Computed values

r2SCAN gives spinel Co3Se4 (Fd-3m) (remark: the magnetic order is undecided) a maximum magnetic moment on an individual atom of 2.05 μB and a μ0M of 0.00 T.